DFT results

Task: estimate the r2SCAN+rVV10 result for AlZnMg₆SbTe₇ (Pmn2₁).
Answer: formation energy from the elements -0.85 eV/atom

Task: estimate the r2SCAN meta-GGA result for La₈Rb₈Cs₁₆H₄OF₄₂ (P1).
Answer: formation energy from the elements -3.21 eV/atom

Task: estimate the DFT (PBEsol) result for HfTm₂Sb₆ (P6̄2m).
Answer: formation energy from the elements -0.49 eV/atom

Task: estimate the r2SCAN+D4 result for BiOSe (I4/mmm).
Answer: formation energy from the elements -0.87 eV/atom

Task: estimate the r2SCAN meta-GGA result for RhScB₂ (Pnma).
Answer: formation energy from the elements -0.84 eV/atom

Q: What does r2SCAN+U+rVV10 give for Ni₄KO₈ (R3̄m)?
A: The formation energy from the elements is -0.94 eV/atom.

Q: What does r2SCAN+rVV10 give for Sn₈In₃Rh₉K₃ (R3̄m) (NSP calculation)?
A: The formation energy from the elements is -0.41 eV/atom.

Q: What does r2SCAN meta-GGA give for HfCo₂Si (P6₃/mmc)?
A: The formation energy from the elements is -0.60 eV/atom.

Q: What does HSE06 hybrid DFT give for Ti₁₆Ge₈O₄₇Se (P1) (NSP calculation)?
A: The formation energy from the elements is -2.62 eV/atom.

Q: What does r2SCAN+rVV10 give for Ca₂SrGeI₂ (C2/m)?
A: The formation energy from the elements is -1.30 eV/atom.

Task: estimate the r2SCAN meta-GGA result for Sr₃B₂N₄ (P2₁2₁2₁).
Answer: formation energy from the elements -1.29 eV/atom

Q: What does r2SCAN meta-GGA give for RbHf3N4 (P63mc)?
A: The formation energy from the elements is -1.54 eV/atom.

Task: estimate the HSE06 hybrid DFT result for HfY₂O₅ (C2/c).
Answer: formation energy from the elements -3.65 eV/atom

Q: What does r2SCAN+rVV10 give for Sb₈O₁₁ (P3m1)?
A: The formation energy from the elements is -1.36 eV/atom.

Q: What does r2SCAN meta-GGA give for Ga₃Sc₂Dy₃O₁₂ (P1)?
A: The formation energy from the elements is -3.20 eV/atom.

Task: estimate the HSEsol result for Zn23Be8PtTe32 (P-42m).
Answer: formation energy from the elements -0.52 eV/atom

Q: What does r2SCAN meta-GGA give for PdMg (P4/mmm)?
A: The formation energy from the elements is -0.72 eV/atom.

Task: estimate the r2SCAN+U result for Cu₂₄PbSr₇O₃₂ (Pmmm).
Answer: formation energy from the elements -1.31 eV/atom

When BaO (Fm-3m) is measured, the formation enthalpy is -558.2 kJ/mol, or -2.893 eV/atom (298 K).
Q: What does r2SCAN+rVV10 give for rock-salt BaO?
A: The formation energy from the elements is -2.83 eV/atom.

Q: What does DFT-LDA give for K4Sc14Se21 (C2/m)?
A: The formation energy from the elements is -1.72 eV/atom.

Task: estimate the r2SCANh result for SnHg₆Ag₁₂Ge₆S₂₃ (P1).
Answer: formation energy from the elements -0.30 eV/atom

Experiment gives MoSi2 (tetragonal, I4/mmm) a formation enthalpy of -131.8 kJ/mol (298 K).
Task: estimate the r2SCAN meta-GGA result for MoSi2 (Fddd).
Answer: formation energy from the elements -0.38 eV/atom

Q: What does HSE06+D3 give for Cs₆As₂Se₇ (P2₁/m)?
A: The formation energy from the elements is -1.03 eV/atom.

Q: What does r2SCAN meta-GGA give for TcP₂O₆ (C2/c)?
A: The formation energy from the elements is -1.96 eV/atom.

Q: What does DFT (PBEsol) give for Hf₅Ge₃B (P6₃/mcm)?
A: The formation energy from the elements is -0.81 eV/atom.

Q: What does r2SCAN meta-GGA give for Ti₄O₅ (Im3̄m)?
A: The formation energy from the elements is -2.94 eV/atom.

Task: estimate the r2SCAN meta-GGA result for Fe₁₂CN₂ (C2/c).
Answer: formation energy from the elements 0.03 eV/atom

Task: estimate the rev-vdW-DF2 result for Ta₄PdTe₄ (Pbam).
Answer: formation energy from the elements -0.21 eV/atom

Q: What does HSE06 hybrid DFT give for Ca₃Ga₃Ge₂TaO₁₄ (P321)?
A: The formation energy from the elements is -2.44 eV/atom.

Q: What does BEEF-vdW give for LiIr2Si (Fm-3m)?
A: The formation energy from the elements is -0.68 eV/atom.

Task: estimate the r2SCAN meta-GGA result for HfSiAs (P4/nmm).
Answer: formation energy from the elements -0.75 eV/atom

Q: What does r2SCAN meta-GGA give for CoFe₃ (P4/mmm)?
A: The formation energy from the elements is -0.13 eV/atom.